Computed values

- TiBr4 + Si2H6 → TiHBr3 + SiH3SiH2Br (gas-phase ligand exchange): PBE0-D3(BJ)//ωB97X-D3(BJ) (remark: not checked against measurements) reaction enthalpy at 298 K 92.2 kJ/mol
- clean Si(001)-(2×1) surface, εxx = εyy = +3.0%, reaction SiH2Cl2(g) → SiHCl2* + H* (dissociative adsorption) at the two atoms of one dimer (bare Si and bare Si), 2.51 nm² surface cell: RPBE//r²SCAN+rVV10 (remark: r2SCAN+rVV10 missed its lab check on barriers) activation barrier (from the adsorbed state) 0.08 eV, transition-state energy (relative to the separated reactants) 0.28 eV, reverse barrier 2.01 eV, overall barrier (largest rise from any state to a later one) 0.28 eV
- clean Rh(111), surface Rh atom (bonded to 9 Rh, and to N of the adsorbate; 0.1 Å above the adsorbate-free surface's top heavy atom; one of 2 alike) beside intact adsorbed NH2, at a coverage of 1.01/nm²: r²SCAN on r²SCAN+rVV10 geometries Bader charge of Rh (ground state) 0.12 e, Bader charge of Rh (with the core hole, counting its charge) 0.00 e
- zinc- and vanadium-codoped wurtzite AlN, with 33.3% and 16.7% of cation sites occupied, respectively, zero external stress, random alloy modelled by one Al24Zn16V8N48 SQS: HSE06 static permittivity perpendicular to c (at fixed strain) 11.90, static permittivity along c (at fixed strain) 14.48
- the gas-phase dissociative electron attachment e⁻ + Si(O)H(OH) → SiH(OH)⁻ + O: ωB97M-V//ωB97X-D3(BJ) (remark: not checked against measurements) thermochemical threshold energy at 0 K 5.99 eV
- one hydrogen atom introduced into the amorphous Mo2C structure, single structural model, most stable position, neighboring molybdenum atoms at 1.88, 2.01, 2.11 and 2.12 Å, no zero-point correction: RPBE on rescaled r²SCAN geometries (remark: not checked against measurements; a learned potential made the glass) solution energy at the most stable site (per atom, from H2 gas) 0.03 eV
- amorphous Ga-Zn-O with Ga:Zn = 5:1, O atom (bonded to 3 Ga at 1.88 to 1.96 Å), quenched sample no. 2, free of defects: r2SCAN (remark: such values missed their lab check; a learned potential made the glass) quadrupole coupling C_Q of ¹⁷O 6.06 MHz, field-gradient asymmetry η 0.33
- monoclinic ZrO2, space group P21/c, with Ti substituted on 6.25% of the cation sublattice, coherent with the (111) plane of the polar phase at +3% biaxial strain, in its own most stable orientation, one SQS supercell (Zr30Ti2O64): r²SCAN+rVV10 (remark: not checked against measurements; the polar phase is strongly distorted) energy relative to the polar Pca21 film -35.9 meV per formula unit